Computed values

α-quartz silica (P3221), Pb_Si center, charge -1, spin 1/2, about C1 symmetry, nucleus: O with 1 Si at 1.58 Å and 1 Pb at 2.13 Å, 2.13 Å from the atom with the most spin
functional: PBEsol on HSE06 geometries
remark: the sign means little, as η is near 1
quadrupole coupling eQVzz/h of ¹⁷O: 4.02 MHz

lanthanum interstitial in amorphous SrTiO3, q = +3 e, Fermi level in mid-gap, arithmetic mean over the global-minimum sites of the cells
functional: DD-PBE0 on r2SCAN geometries
remark: not checked against measurements; a learned potential made the glass
solution energy (against a free La atom): -9.68 eV

N diffusion along the coincidence interface of Cu(111) with N-terminated wurtzite AlN(000-1), domain-matched at 13:9 surface unit cells, 13.9° twist, AlN carrying strains of -2.2% and -2.2%
functional: r2SCAN meta-GGA
remark: this method missed its lab check; an idealized interface; the cell's two interfaces act on each other across the thin layer
energy of the substitutional N above the most stable state of N there: 0.35 eV
energy of the interstitial N above the most stable state of N there: 0.00 eV

gaseous VEt4, name: tetraethylvanadium
functional: binary-encounter-Bethe (BEB) theory on Hartree-Fock orbitals with an ωB97M-V threshold
remark: not checked against measurements
peak total electron-impact ionization cross section: 26.3 Å²
electron energy at the peak of the ionization cross section: 75 eV

the reaction CHCHNH* → CHCHN* + H* on Al-terminated NiAl(100)
functional: harmonic transition-state theory on rev-vdW-DF2
remark: this method missed its lab check on barriers
log10 of the forward rate constant in s⁻¹ (200 °C): 0.8
log10 of the forward rate constant in s⁻¹ (300 °C): 3.0
log10 of the forward rate constant in s⁻¹ (400 °C): 4.5
log10 of the backward rate constant in s⁻¹ (300 °C, per site at unit coverages): 0.1

interstitial H near the Si(001)/SiO2 interface, on the a-SiO2 side, 0.6 Å from interface 1, bonds to Si: 2 at charge +1, 1 at charge -1
functional: r2SCAN meta-GGA
remark: one site in one model; a metastable level in HSE06; its rebonding leaves an atom further out short of a bond; its depth differs with its charge; the same calculation in HSE06 missed its lab check
transition level above valence band of Si (+1/0): 0.60 eV

orthorhombic Hf0.5Zr0.5O2 thin film between (111)-oriented TiN electrodes, with 5.6 additional oxygen atoms per square nanometer, Ti atom (bonded to 4 N at 2.05 to 2.13 Å and 2 O at 2.14 to 2.21 Å; bonded to the added N; in the electrode's outer plane that the polarization points towards) at interstitial N (1.5 Å outside the electrode's outer plane that the polarization points towards) in a stack
functional: r2SCAN ΔSCF
remark: atoms' shifts narrowly missed their lab check; one small model of the interface; the oxide has a head-to-head domain wall; includes a wider rearrangement of the stack
core-level Ti 2p binding-energy shift (relative to the same atom without the defect): 0.00 eV

hydroxylated m-HfO2(-111) slab with 2.3 singly coordinated and 2.3 bridge-bonded OH groups per nm² of surface, surface Hf atom (bonded to 6 O, and to O of the adsorbate; 1.9 Å below the adsorbate-free surface's top heavy atom; one of 2 alike) beside the adsorbed product of the step Fe(CO)5 → Fe(CO)4* + CO, areal coverage of 0.76 per square nanometer
functional: r2SCAN ΔSCF on r2SCAN+rVV10 geometries
remark: its lab check passed, but had no case like this; the product may have lower forms; less sure, as electrons probably drifted into a level that the hole pulls down; less sure for a transition metal in a compound
core-level Hf 4f7/2 binding-energy shift (relative to the substrate's own line): 0.23 eV
final-state (screening) part of the Hf 4f7/2 shift (relative to the substrate's own line): 0.09 eV

reaction NiCp(NO)* → Ni(Cp)* + NO* on Ni/Si-terminated NiSi(111) precovered with 5.2 CH3 per nm², cell cross-section 1.16 nm^2
functional: harmonic transition-state theory on RPBE//rev-vdW-DF2
remark: the layer rearranges into a higher form than its reference, and a lower one may exist; an adsorbed state may be short-lived; may be too fast, as any rise to the separated fragments isn't counted; the reactant is unbound in this method, so this means little
log10 of the forward rate constant in s⁻¹ (200 °C): 9.7
log10 of the forward rate constant in s⁻¹ (300 °C): 10.2
log10 of the forward rate constant in s⁻¹ (400 °C): 10.5

Ga-Zn-O in the amorphous phase (Ga:Zn at. ratio 1:1), Ga atom (bonded to 4 O; 3.20 Å from the defect) at an O vacancy holding two H (charge +2; as one H on metal and a hydroxyl; the missing O was bonded to 2 Ga and 1 Zn; nearest metals Zn at 1.7 Å, Ga at 1.8 Å, Ga at 3.0 Å, Ga at 3.1 Å and Ga at 3.6 Å)
functional: r2SCAN meta-GGA
remark: such values missed their lab check; a learned potential made the glass; includes a lasting rearrangement of the glass
quadrupole coupling C_Q of ⁷¹Ga: -9.4 MHz
field-gradient asymmetry η: 0.85

α-germanium, S_Ge–H_i complex, at the measured lattice, charge +1, C3v symmetry, local vibrational mode: the 3rd highest of 3, 2-fold degenerate
functional: r2SCAN meta-GGA
remark: the cell may be too small
harmonic wavenumber: 306 cm-1
harmonic wavenumber (64-site cell, one k-point): 305 cm-1
harmonic wavenumber (³⁴S in place of ³²S at the defect's S): 302 cm-1

(111) CdF2 surface, reaction Cd* + 2 F* + 2 SiH4(g) → Cd vacancy + CdH2(g) + 2 SiH3F(g) at a top Cd atom (originally bonded to 7 F), 1.50 nm^2 surface supercell
functional: RPBE//r2SCAN+rVV10
remark: r2SCAN+rVV10 missed its lab check on which materials etch
overall reaction energy per atom removed: 0.85 eV

tetragonal KNbO3(001) thin film (space group P4mm) with iridium (001) top and bottom electrodes shorted together, film of 16 cation layers, bottom termination NbO2, top termination KO, face-centred cubic Ir electrodes matched to the film lattice, ideal abrupt interfaces, single-domain, P directed away from the bottom interface
functional: PBEsol on r2SCAN+rVV10 geometries
remark: not checked against measurements; sensitive to the k-mesh; a band edge is near the Fermi level in r2SCAN+rVV10, so carriers may spill into the film
out-of-plane electric field in the film (negative if it opposes the polarization): -0.8 MV/cm

gaseous IrO2F2, name: difluorodioxoiridium
functional: G0W0@ωB97X-D3(BJ)//ωB97X-D3(BJ)
remark: not checked against measurements
binding energy of occupied level 7 (counted from the highest, with levels of like energy grouped): 15.1 eV
binding energy of occupied level 8 (counted from the highest, with levels of like energy grouped): 15.4 eV
binding energy of occupied level 9 (counted from the highest, with levels of like energy grouped): 16.4 eV
binding energy of occupied level 10 (counted from the highest, with levels of like energy grouped): 16.8 eV
binding energy of occupied level 11 (counted from the highest, with levels of like energy grouped): 17.3 eV
binding energy of occupied level 12 (counted from the highest, with levels of like energy grouped): 17.8 eV

gaseous CF3, name: trifluoromethyl radical
functional: G0W0@ωB97X-D3(BJ)//ωB97X-D3(BJ)
remark: not checked against measurements
binding energy of occupied level 1 (counted from the highest, with levels of like energy grouped): 11.3 eV
binding energy of occupied level 2 (counted from the highest, with levels of like energy grouped): 16.2 eV
binding energy of occupied level 3 (counted from the highest, with levels of like energy grouped): 16.8 eV
binding energy of occupied level 4 (counted from the highest, with levels of like energy grouped): 17.7 eV
binding energy of occupied level 5 (counted from the highest, with levels of like energy grouped): 19.2 eV
binding energy of occupied level 6 (counted from the highest, with levels of like energy grouped): 20.3 eV

Ti(0001) with its terrace covered by 0.8 Cl per nm², etch step *TiCl3 + *Cl → TiCl4(g) (the Ti is an adatom, and takes Cl from the terrace), 1.19 nm^2 surface supercell
functional: RPBE//r2SCAN+rVV10
remark: not checked against measurements; its electronic state is in doubt; r2SCAN+rVV10's magnetism here may be an artefact
reaction energy (to the separated products): 3.71 eV
reaction energy (to the adsorbed product in its lowest form found): 0.52 eV
desorption energy of the gaseous product (from its lowest adsorbed form found): 3.19 eV

amorphous In-Ga-Zn-O (In:Ga:Zn = 5:1:3), In atom (neighbours O at 2.06, 2.09, 2.15 and 2.19 Å; H at 1.84 Å; nearest metal Zn at 3.15 Å; 1.84 Å from the defect) at an O vacancy holding two H (charge 0; as two H on metals; the missing O was bonded to 2 In and 2 Zn; nearest metals In at 2.1 Å, Zn at 2.3 Å, In at 2.4 Å, Zn at 2.6 Å and Zn at 3.7 Å)
functional: HSE06 on r2SCAN geometries
remark: such values missed their lab check, which had only other elements; a learned potential made the glass
quadrupole coupling C_Q of ¹¹⁵In: -219 MHz
field-gradient asymmetry η: 0.62

amorphous InGaZnO4 quenched at 270 K/ps, O atom (neighbours Ga at 1.90 Å (which has 4 O), Zn at 1.97 Å (4 O), In at 2.24 Å (5 O), In at 2.28 Å (6 O)), non-defective cell, melt-quench realization 8, spectrum broadened by 1 eV, photon energies calibrated using the experimental ZnO peak
functional: r2SCAN with half a core hole
remark: not checked against measurements; a learned potential made the glass
peak cross-section of the O K-edge absorption (1st of 3 peaks): 1.34 Mb
peak cross-section of the O K-edge absorption (2nd of 3 peaks): 0.99 Mb
peak cross-section of the O K-edge absorption (3rd of 3 peaks): 0.77 Mb

amorphous Ga2O3, reaction Ga-O + HF → Ga-F + H-O of one molecule with one Ga-O bond, at one 1.84 Å bond picked for a low transition state, with the attacked Ga bonded to 4 O, and the leaving O to 3 Ga at angles of 94° and 118° to the bond
functional: r2SCAN+rVV10
remark: a learned potential made the glass; the attacked bond doesn't fully break
zero-point correction to the transition-state energy (relative to the free gas and the empty glass): 0.00 eV

PdSi (Pnma), free-standing 0.93 nm diameter [001] nanowire, 28 atoms per repeat, as Pd14Si14, 300 K, current along the wire
functional: PBEsol + non-self-consistent spin-orbit coupling on rescaled r2SCAN geometries
remark: not checked against measurements; partly reconstructed from the ideal cut
ballistic conductance: 1.99 G₀
ballistic conductance per cross-sectional area: 0.231 ×10¹⁵ S/m²
ratio to the bulk's ballistic conductance per area: 0.501
ratio to the bulk's conductivity (at the same constant relaxation time): 0.206

shorted FeCAP made of (001)-oriented Pca21 ZrO2 and (0001)-oriented, boron-terminated TiB2 electrodes, 8 cation planes thick, AlB2-type TiB2 strained to fit the film, abrupt single-domain model, polarization counted from cubic fluorite, at the interface that the polarization points away from
functional: r2SCAN+rVV10
remark: not checked against measurements
distance from the film's outermost cations to the electrode's first plane: 2.61 Å
buckling of the electrode's first plane: 0.23 Å
Bader charge of the nearer half of the electrode: 4.27 e/nm²
mean Bader charge of the film's outermost O: -1.49 e
greatest height of the film's O beyond its outermost cations: 1.39 Å

In-Zn-O in the amorphous phase (In:Zn at. ratio 5:1), In atom (bonded to 6 O; 3.73 Å from the defect) at an O vacancy holding two H (charge 0; as two H on metals; the missing O was bonded to 3 In; nearest metals In at 1.8 Å, In at 2.2 Å, In at 2.3 Å, In at 3.1 Å and In at 3.3 Å)
functional: LAK on r2SCAN geometries
remark: such values missed their lab check, which had only other elements; a learned potential made the glass; includes a lasting rearrangement of the glass
quadrupole coupling C_Q of ¹¹⁵In: -104 MHz

Nb-alloyed KTaO3 perovskite with 6 Nb on the Ta sublattice per 8 formula units, single SQS supercell, relaxed to zero stress, Cm symmetry, pseudocubic lattice with a ≤ b ≤ c, monodomain at 0 K, strain clamped
functional: r2SCAN+rVV10 with PBEsol's Born charges and ε∞
remark: this method missed its lab check; functionals disagree over twofold along one direction; the cell is polar, so this may be a frozen ferroelectric's response; one mode may be slightly unstable; the soft mode is very sensitive to the pseudopotentials
lowest principal static permittivity: 45.5
middle principal static permittivity: 71.6
highest principal static permittivity: 83.9

B-tantala (C2/c), Be_Ta center
functional: G0W0 from r2SCAN + r2SCAN relaxation energies
remark: the host's gap is unsure; the carriers probably lie mostly on the host's atoms; not converged with the cell's size; not checked against measurements
transition level above valence band (+2/+1): 0.83 eV

germanium-doped anatase TiO2 (I41/amd), 3.12% Ti-site substitution, 9.1×10²⁰ cm⁻³, periodic charge-neutral doping, pristine r2SCAN lattice constants, SOC not included
functional: r2SCAN meta-GGA
remark: not checked against measurements
computed band gap of the undoped host: 2.548 eV
computed gap between the doped cell's filled and empty bands (at the sampled k-points): 2.571 eV

substitutional N on an O site with added F near the amorphous SiO2/amorphous InGaZnO4 interface, z = 6.5 Å into amorphous InGaZnO4, with z = 0 at interface 1
functional: TASK
remark: one site in one model; one charge is only metastable; the glass itself may hold the carrier; includes a wider rearrangement of the stack; an unsure charge correction; the same calculation in HSE06 missed its lab check
transition level above valence band of amorphous InGaZnO4 (+6/+4): -0.95 eV

InAl3As4 (P-43m), Cl on As's site, an ordered alloy
functional: r2SCAN meta-GGA
distance from the Cl atom to its nearest neighbour, Al (charge +2): 2.56 Å
displacement of the Cl atom from the lattice site (charge +2): 0.16 Å
distance from the Cl atom to its nearest neighbour, Al (charge 0): 2.34 Å
displacement of the Cl atom from the lattice site (charge 0): 1.08 Å

hexagonal aluminum nitride (P63mc), cleavage fracture on a (10-10) plane decorated with Si_N substitutional defects, wurtzite phase, Si areal density 1.62 nm⁻² (1 per 4 in-plane primitive cells), neutral supercell, cleavage plane between atomic layers separated by 1.79 Å, mixed Al/N termination on each side, Si on the relaxed cleavage surface
functional: r2SCAN meta-GGA
remark: may depend on the slab's thickness; may be a surface state
depth of the highest filled level below the vacuum level (of the face with Si): 5.12 eV

gaseous Sn(OAc)2, name: bis(acetato)tin
functional: G0W0@ωB97X-D3(BJ)//ωB97X-D3(BJ)
remark: not checked against measurements
binding energy of occupied level 14 (counted from the highest, with levels of like energy grouped): 24.3 eV
binding energy of occupied level 15 (counted from the highest, with levels of like energy grouped): 30.2 eV
binding energy of occupied level 16 (counted from the highest, with levels of like energy grouped): 33.3 eV

clean α-Al2O3(1-102) surface, ordered monolayer of the carboxylic acid C11H5F17O2 (R-COOH → RCOO* + H*, R = 1H,1H,2H,2H-perfluorodecyl, H* on a surface anion), Γ = 2.05 molecules nm⁻², 1/cell
functional: rev-vdW-DF2
remark: not checked against measurements
reaction energy per molecule (from the uncoated surface and the gas, negative if favourable): -3.67 eV
reaction energy per area (from the uncoated surface and the gas, negative if favourable): -7.5 eV/nm²

TiC (Fm-3m), Re on Ti's site
functional: optB86b-vdW on r2SCAN geometries
remark: not checked against measurements
solution energy (against bulk Re and bulk Ti): 1.87 eV

polar Pca2₁ phase of ZrO2 doped with C on 3.12% of anion sites and compensated by vacancies on 3.12% of O sites, Zr32C2O60 cell at its equilibrium lattice parameters
functional: r2SCAN+rVV10
mean Bader charge of Zr: 2.65 e
mean Bader charge of O: -1.35 e
mean Bader charge of C: -1.92 e